Simulation summary

YScGaN3 (Imm2); DFT-LDA (remark: doubtful: it includes the strain energy of another functional's geometry); formation energy from the elements -1.46 eV atom⁻¹